DFT (r2SCAN) predicts that Fe5Ni7 (space group P4/mmm) has a volumetric mass density of 8.65 g cm⁻³, an energy relative to the most stable decomposition products of 30 meV atom⁻¹, an atomization energy per atom of 4.74 eV atom⁻¹ and a DOS(EF) of 0.80 per eV per atom.
DFT (PBEsol) gives Sc5In (space group Cmcm) a volumetric mass density of 4.12 g cm⁻³, an energy relative to the most stable decomposition products of 17 meV atom⁻¹ and a DOS(EF) of 1.62 per eV per atom.
DFT (r2SCAN) gives Hf2CdN (space group P63/mmc) a volumetric mass density of 11.97 g cm⁻³, an atomization energy per atom of 5.66 eV atom⁻¹ and a DOS(EF) of 0.333 per eV per atom.
r2SCAN+U+rVV10 predicts that La2MgNiO6 (space group C2/m) has a volumetric mass density of 6.72 g cm⁻³ and an energy relative to the most stable decomposition products of -18 meV atom⁻¹.
DFT (r2SCAN) gives In2SbP (space group R3m) a volumetric mass density of 5.23 g cm⁻³, an energy relative to the most stable decomposition products of 65 meV atom⁻¹, an atomization energy per atom of 2.93 eV atom⁻¹ and a DOS(EF) of 0.02 per eV per atom.
DFT (r2SCAN) predicts that Sc2SiSe (space group Cmcm) has a volumetric mass density of 4.26 g cm⁻³, an energy relative to the most stable decomposition products of 5 meV atom⁻¹ and a DOS(EF) of 0.44 per eV per atom.
r2SCAN+U predicts that Cu3W2O9 (space group Pnma) has a volumetric mass density of 5.97 g cm⁻³ and an energy relative to the most stable decomposition products of 49 meV atom⁻¹.
DFT (r2SCAN) predicts that Li6BaPt6 (space group Immm) has a volumetric mass density of 10.36 g cm⁻³, an energy relative to the most stable decomposition products of 5 meV atom⁻¹, an atomization energy per atom of 4.19 eV atom⁻¹ and a DOS(EF) of 0.30 per eV per atom.